{"formula": "LiGaS2", "sg": "P3m1", "case": "(11-20) surface, 3.8 Å film", "xc": "DFT (LDA)", "conduction band minimum below the vacuum level [eV]": 3.45}
{"formula": "(0001)-oriented Fe3Co2 surface", "sg": "R-3m, No. 166", "case": "8.2 Å film", "xc": "DFT-PBE", "avg. NN distance r_NN [Å]": 2.363, "film thickness (nucleus to nucleus) [Å]": 7.005, "shortest interatomic distance [Å]": 2.278}
{"formula": "hafnium", "case": "thin film exposing the (11-20) face, about 10 Å thick, with Sc for the outermost Hf", "xc": "DFT-PBE", "D(E) averaged from about 0.2 eV below to about 0.2 eV above E_F [states/eV per atom]": 0.871}
{"formula": "(100)-oriented LiCuBr2 surface", "sg": "Pmn21, No. 31", "case": "8.0 Å film", "xc": "DFT-PBEsol", "E_surf [J/m^2]": 0.15}
{"formula": "MgSn2GeO4", "case": "sheet", "xc": "SCAN", "remark": "doubtful", "valence band maximum below the vacuum level [eV]": 5.59}
{"formula": "(100)-oriented Ti4CN surface", "sg": "I-4m2, No. 119", "case": "4.2 Å film", "xc": "PET-MAD-S 1.6 (machine-learned potential)", "E_surf [J/m^2]": 2.16}
{"formula": "(010)-oriented In3P2As surface", "sg": "Imm2, No. 44", "case": "18.9 Å film", "xc": "DFT (LDA)", "remark": "doubtful: it includes the strain energy of another functional's geometry", "E_surf [J/m^2]": 0.76}
{"formula": "Ni3Bi4", "sg": "C2/m", "case": "(001) surface, 11.1 Å film", "xc": "DFT-PBE", "avg. NN distance r_NN [Å]": 2.604, "film thickness (nucleus to nucleus) [Å]": 9.328, "shortest interatomic distance [Å]": 2.457}